Calculated properties

formula; symmetry; case; method; remark; E_surf [J m-2]
PtVHf2(110); P4/mmm; 9.2 Å thick film; PBEsol; -; 2.03
B1 plutonium monoantimonide(001); -; 6.2 Å thick film; PBEsol; -; 0.72
PdLiRbF6(11-20); P312; 10.5 Å thick film; BEEF-vdW; doubtful: it includes the strain energy of another functional's geometry; 0.80
Ni4Au3; I4/mmm; (100) surface, 6.9 Å film; PET-OMat-S (machine-learned potential); -; 1.47
WRu2Zn; Fm-3m; (110) surface, 6.4 Å film; r2SCAN+SOC; -; 2.74
YO2(010); C2/m; 9.3 Å thick film; SevenNet-0 (machine-learned potential); -; 1.13
Ga2Si2O7; P21/c; (010) surface, 4.7 Å film; PBEsol; -; 1.00
MoTaHf2Si2(110); Pmc2_1; 9.7 Å thick film; SevenNet-l3i5 (machine-learned potential); -; 2.42
Pd3Cs2S4(110); Fmmm; 5.4 Å thick film; HISS; doubtful: it includes the strain energy of another functional's geometry; 0.68
CoNi5; Cmmm; (100) surface, 10.4 Å film; EAM (force field); -; 2.29
NiAgRb2F6(110); Fm-3m; 5.9 Å thick film; HSE06; doubtful: it includes the strain energy of another functional's geometry; 0.27
Ir3Al4; R-3m; (0001) surface, 20.2 Å film; r2SCAN+rVV10+SOC; -; 1.94
V2CuGa; P21/m; (010) surface, 9.4 Å film; HISS; doubtful: it includes the strain energy of another functional's geometry; 2.10
AlGa2BAs4(11-20); R3m; 5.8 Å thick film; BEEF-vdW; doubtful: it includes the strain energy of another functional's geometry; 0.55
AlGaIrCa(11-20); R3m; 4.3 Å thick film; LDA; doubtful: it includes the strain energy of another functional's geometry; 1.29
Al2CuSe4(101); I-42m; 19.1 Å thick film; PBEsol; -; 0.63
Zn5Zr4Ca(110); P4/mmm; 7.1 Å thick film; HSE06; doubtful: it includes the strain energy of another functional's geometry; 1.49
GaSn2Sb; I-42d; (110) surface, 4.5 Å film; optB88-vdW; doubtful: it includes the strain energy of another functional's geometry; 0.52
Mo2Al; P-3m1; (10-11) surface, 6.6 Å film; PBEsol; -; 2.63
Ti2HfSiO8(100); Imm2; 9.6 Å thick film; PBEsol; -; 0.90
GaIn4NAs4(100); I-4; 18.2 Å thick film; r2SCAN; -; 0.96
Sr4SnP; P4/mmm; (101) surface, 8.7 Å film; MS-B86bl; doubtful: it includes the strain energy of another functional's geometry; 0.36
Au2RhY(100); I-4m2; 8.3 Å thick film; PBEsol; -; 1.51
Y5CS5(100); C2/m; 11.5 Å thick film; r2SCAN+SOC; -; 1.38
YMg5Ba4(110); P4/mmm; 5.8 Å thick film; HSE06; doubtful: it includes the strain energy of another functional's geometry; 0.45
YCu2As2; P-3m1; (11-20) surface, 8.1 Å film; r2SCAN; -; 0.96
Sn2Co2Ca(100); I4/mmm; 4.2 Å thick film; PET-OMat-S (machine-learned potential); -; 0.77
HgCs4P2(11-20); R-3m; 9.2 Å thick film; r2SCAN; -; 0.26
tetragonal lithium yttrium fluoride(001); -; 5.3 Å thick film; vdW-DF-cx; doubtful: it includes the strain energy of another functional's geometry; 0.82
CoRuSi2(001); P2_1; 9.2 Å thick film; r2SCAN; doubtful: it includes the strain energy of another functional's geometry; 2.12
ZnHg2Cd2Te5(100); I-4m2; 6.8 Å thick film; HSE06; -; 0.22
Cd2MgS2Se(100); Imm2; 4.1 Å thick film; MACE-MPA-0 (machine-learned potential); -; 0.29